Calculated properties

Ba$_2$Nb$_3$O$_9$ (P$\bar{3}$m1) by G0W0@r2SCAN → quasiparticle band narrowing at the Fermi energy (G₀W₀ on top of r²SCAN) 5 %, occupied bandwidth from G₀W₀ on top of r²SCAN 0.48 eV, Z(E$_F$) from r2SCAN-based G0W0 0.63
Na5SrNbP4 (Cmc21), temperature: 300 by derived from AMSET without the carriers' screening of phonons (r2SCAN's bands fitted to HSE06's, with spin-orbit coupling), and from the phonons' Boltzmann equation (r2SCAN) → figure of merit zT at 900 K and optimal hole doping, with κ$_l$ scaled from its 300 K value 0.28
CaLuHf$_2$N$_4$ (Imma) by r²SCAN → spectral width of the transparent region above the lowest plasmon frequency 0.94 eV, hyperbolic bandwidth 0.00 eV, chroma C* 30, CIELAB L* 32, a* (redness/greenness) 4, CIELAB b* -30
BaCaZn$_2$O$_4$ (P2$_1$/c) by r²SCAN → magnetic moment 0.00 Bohr magnetons per atom